DFT results

Nb2PtS4Se2 (P3m1) by rVV10 -> volume per atom 21 Å³/atom
Cs3Li3Bi2 (R-3m) by LDA -> stiffness matrix element C33 20.71 GPa, stiffness matrix element C44 6.99 GPa, ν (Hill average) 0.341, longitudinal sound velocity vl (polycrystalline) 2.112 km/s, polycrystalline shear wave velocity 1.038 km/s, Debye temperature ΘD from the average sound velocity 103.7 K
Pb7C3 (Imm2) by PBEsol -> volume per atom 26 Å³/atom
Zn4SSe3 (Cm, no. 8), -1.5% equibiaxial strain in (001), other strain components zero by PBEsol -> strain energy 4.886 meV per atom, half-trace of the in-plane stress tensor (compression negative) -2.502 GPa
pyrite-type SiN2 by N12 (remark: without LO-TO splitting) -> top zone-centre optical mode 1023 cm^-1
La2YLuO6 (P-6m2) by SevenNet-l3i5+D3(BJ) (machine-learned potential) -> volume per atom 20 Å³/atom
HfTiPd2W2 (Imm2) by PBEsol -> volume per atom 17 Å³/atom
K2InCl5 (C2, no. 5) by r2SCAN+D4 -> lowest optical phonon frequency at Γ (imaginary shown as negative) 54.47 cm^-1, one-third of the trace of the high-frequency dielectric tensor 2.328, static refractive index n(0) averaged over directions 1.526